Simulation summary

formula, symmetry, theory, result
ZrTi2Ni9, R-3m, DFT (r2SCAN), interband ε2 (0.5 eV) 14; interband ε2 (0.75 eV) 28; interband ε2 (1 eV) 39; interband ε2 (1.25 eV) 51; interband ε2 (1.5 eV) 46; interband ε2 (2 eV) 43
rhombohedral Zn₂In₂Ga₁₅, "R3̄m, #166", DFT (r2SCAN), interband ε2 (3 eV) 9.5; interband ε2 (5 eV) 2.1
TiZn3Ga3, R-3m, DFT (r2SCAN), interband ε2 (3 eV) 25; interband ε2 (5 eV) 8.4
tetragonal ScNi₂In₂, "P4/nmm, #129", DFT (r2SCAN), interband ε2 (3 eV) 13; interband ε2 (5 eV) 6.9
monoclinic Au₂ZnAl, "Cm, #8", DFT (r2SCAN), interband ε2 (0.5 eV) 40; interband ε2 (0.75 eV) 53; interband ε2 (1 eV) 39; interband ε2 (1.25 eV) 39; interband ε2 (1.5 eV) 39; interband ε2 (2 eV) 16
tetragonal NbV₂Ru, "P4/mmm, #123", DFT (r2SCAN), interband ε2 (3 eV) 24; interband ε2 (5 eV) 11
cubic SrMgCu₄, "F4̄3m, #216", DFT (r2SCAN), interband ε2 (0.5 eV) 97; interband ε2 (0.75 eV) 48; interband ε2 (1 eV) 24; interband ε2 (1.25 eV) 20; interband ε2 (1.5 eV) 21; interband ε2 (2 eV) 12
tetragonal Y₂MgZn₇, "P4̄m2, #115", DFT (r2SCAN), interband ε2 (3 eV) 11; interband ε2 (5 eV) 5.9